Calculated properties

Bi4Hf3Pd4 [I-42m, no. 121] by r2SCAN => mean Hf Bader volume 15.9 Å^3, mean Pd Bader volume 23.4 Å^3, mean Bi Bader volume 30.8 Å^3
CuGeLa [P6_3/mmc, no. 194] by r2SCAN => mean La Bader volume 22.4 Å^3, mean Cu Bader volume 17.8 Å^3, mean Ge Bader volume 25.9 Å^3
Al2Cl8GaRb [R-3, no. 148] by r2SCAN+rVV10 => mean Rb Bader volume 28.9 Å^3, mean Ga Bader volume 24.5 Å^3, mean Al Bader volume 4.5 Å^3, mean Cl Bader volume 33.9 Å^3
Pd4Ti4Zn [I4/mmm, no. 139] by r2SCAN => mean Ti Bader volume 11.8 Å^3, mean Pd Bader volume 19.1 Å^3, mean Zn Bader volume 13.2 Å^3